{"formula": "tetragonal HgK2SiO4", "sg": "I-4", "xc": "r2SCAN", "magnetic moment per atom [μ_B/atom]": 0.00}
{"formula": "rhombohedral Bi3Ga", "sg": "R-3m", "xc": "r²SCAN+rVV10", "calculated density [g/cc]": 9.79, "E_hull (compound itself excluded from the hull) [meV/atom]": 98, "energy of cohesion [eV per atom]": 2.57, "N(EF) [per eV per atom]": 0.54}
{"formula": "tetragonal La2PbTe4", "sg": "I-42d", "case": "(100)-oriented surface", "xc": "r²SCAN+rVV10", "ionisation energy [eV]": 4.87}
{"formula": "rhombohedral Hf8ThSe18", "sg": "R-3m", "case": "(0001)-oriented surface", "xc": "r²SCAN+rVV10", "γ_surf [J/m²]": 0.15}
{"formula": "monoclinic Si2Te3", "sg": "C2/c", "xc": "HSE06", "calculated minimum direct band gap [eV]": 2.62, "calculated density [g/cc]": 3.89, "E_hull (compound itself excluded from the hull) [meV/atom]": 8, "experiment": "Si2Te3 (P-31c): band gap 2.2 eV; Si2Te3 (hexagonal, P-31c): density 4.5 g/cm³"}
{"formula": "wurtzite MgS", "sg": "P6_3mc", "xc": "evGW0", "calculated bandgap energy [eV]": 5.82}
{"formula": "tetragonal MnKTe2", "sg": "I-4m2", "xc": "r2SCAN", "maximum local moment m_max [μ_B]": 4.15, "spontaneous magnetization [T]": 0.35, "magnitude of the spin polarisation of the Fermi-level density of states [%]": 100, "energetic preference for ferromagnetism over the lowest-lying alternative ordering [meV per magnetic atom]": 33}
{"formula": "trigonal Hf2CO2", "sg": "P-3m1", "case": "carriers: both", "xc": "PBEsol, with the gap widened to HSE06's", "electronic dielectric constant with a scissor shift to the HSE06 band gap": 8.7, "static dielectric constant with the band gap corrected to the HSE06 value": 44.1}